compound & space group & case & functional & remark & result \\
\hline
the reaction Si(CH3)(OC(CH3)(CHC(CH3)(O)))* → SiOC(CH3)(CHC(CH3)(O))* + CH3* on Ni(111) & - & - & harmonic transition-state theory on r2SCAN+rVV10//rev-vdW-DF2 & the same calculation in rev-vdW-DF2 missed its lab check on barriers & log10 of the rate constant of the forward reaction in s⁻¹ at 200 °C -3.6; log10 of the rate constant of the forward reaction in s⁻¹ at 300 °C -0.6; log10 of the rate constant of the forward reaction in s⁻¹ at 400 °C 1.4; common logarithm of the rate constant of the back reaction in s⁻¹ per site, at 300 °C and unit coverages 4.9 \\
3C-SiC & F-43m & substitutional potassium on the carbon site (K_C), 1E20 defects/cc, defect charge +3, free-carrier scattering off & HSE06 (partly with r2SCAN force constants) + T-matrix and Boltzmann transport & the same calculation in r2SCAN missed its lab check on dopants that give free carriers; from a small supercell, whose images affect the defect strongly & mean rate of pure mass-difference scattering of phonons by defects at 2 THz 0.064 ns⁻¹; mean rate of pure mass-difference scattering of phonons by defects at 3 THz 0.37 ns⁻¹; mean rate of pure mass-difference scattering of phonons by defects at 4 THz 1.4 ns⁻¹; mean rate of pure mass-difference scattering of phonons by defects at 6 THz 13 ns⁻¹; mean rate of pure mass-difference scattering of phonons by defects at 8 THz 61 ns⁻¹; mean rate of pure mass-difference scattering of phonons by defects at 12 THz 27 ns⁻¹ \\
zincblende GaP & - & substitutional aluminum on the gallium site (Al_Ga), charge-neutral & DFT (r2SCAN) & - & Al off-site displacement Δr 0.00 Å \\
SiF2 adsorbate on the (101) surface of α-cristobalite SiO2 with a single silanol coverage of 4.9 per nm² & - & adsorbed as the whole molecule, 0.61 per square nanometre & RPBE-D3//r2SCAN+rVV10 & the same calculation in r2SCAN+rVV10 missed its lab check; at best metastable, as a reacted form is lower in r2SCAN+rVV10 & electronic adsorption energy ΔE_ads, exothermic negative -0.53 eV \\
amorphous InGaZnO4 of low density (5.53 g/cm³) & - & O atom (bonded to 1 In and 2 Ga; 3.88 Å from the defect) at interstitial H (charge -1; as a hydroxyl; nearest metals In at 2.6 Å, In at 2.7 Å, In at 2.9 Å, Ga at 3.1 Å and In at 3.3 Å) & LAK on r2SCAN geometries & such values missed their lab check; a learned potential made the glass; metals trap two of the electrons, and in HSE06 such forms are almost never as stable as charge +1 & C_Q(¹⁷O) 4.64 MHz \\
bare Mo(110) & - & surface Mo atom (bonded to 10 Mo, and to O of the adsorbate; level with the adsorbate-free surface's top heavy atom; one of 2 alike) beside intact adsorbed AlMe2(OiPr), coverage 0.89 per nm² & PBEsol ΔSCF on r2SCAN+rVV10 geometries & its lab check passed, but had no case like this; at best metastable, as a reacted form is lower & Mo 3d5/2 BE (vs. E_F, one-point calibration to experiment) 227.82 eV; E_B(Mo 3d5/2) − E_B(substrate Mo 3d5/2) -0.08 eV \\
the reaction CH3NC(CH3)NCH* → CH3NC(CH3)NC* + H* on Ru(0001) & - & - & RPBE//rev-vdW-DF2 & - & forward activation barrier from the adsorbed reactant 0.55 eV \\
wurtzite CdS & - & interstitial chromium atom (Cr_i), μ_i = μ_i(pure element) for every species & rev-vdW-DF2 with HSE06 band edges & a lower state may be missing; not checked against measurements & formation energy with the Fermi level at midgap 1.52 eV; most stable charge state with the Fermi level at midgap 2 e \\
c-In2O3 & - & substitutional tin on the indium site (Sn_In), lattice site of multiplicity 8 and Wyckoff letter a, bonded to 6 O, bond lengths averaging 2.18 Å & hybrid DFT (HSE06) & a further charge may be stable; this method missed its lab check & highest stable charge q 1 e; q_min (lowest stable charge state) 0.00 e \\
crystalline Os(C5H5)2 & - & molecular crystal, space group Pnma, 4 formula units per primitive cell, hypothetical packing copied from the Ru analogue & PBE0-D4//rev-vdW-DF2 & the same calculation in rev-vdW-DF2 missed its lab check on differences between like compounds; melting and decomposition are ignored; this method overstates metal-organics' vapor pressures, on average over tenfold & decimal logarithm of the saturated vapour pressure in Pa at 25 °C 0.1; decimal logarithm of the saturated vapour pressure in Pa at 50 °C 1.3; decimal logarithm of the saturated vapour pressure in Pa at 100 °C 3.0; decimal logarithm of the saturated vapour pressure in Pa at 150 °C 4.3; T_sub at a vapor pressure of 1 Torr 346 K \\
amorphous In-Ga-Zn oxide (In:Ga:Zn = 2:1:3) & - & O atom (bonded to 2 In and 2 Zn; 3.24 Å from the defect) at an O vacancy (charge +2; the missing O was bonded to 2 In and 2 Zn; nearest metals Zn at 2.5 Å, Zn at 2.5 Å, In at 2.5 Å, In at 3.0 Å and Zn at 3.1 Å) & DFT (r2SCAN) & not checked against measurements; a learned potential made the glass; without the cell's charged background, about 0.2 eV higher per unit of positive charge; with the core hole its sign may differ & O 1s XPS binding energy shift (initial-state approximation) referenced to the mean of all O sites in the defect-free film 0.27 eV; initial-state O 1s core-level shift (CLS) from the same atom's binding energy in the pristine structure 0.19 eV \\
gaseous TaOF2⁻ & - & singlet, anion of: difluorooxotantalum & ωB97X-D3(BJ) & - & E_ZPE 0.165 eV \\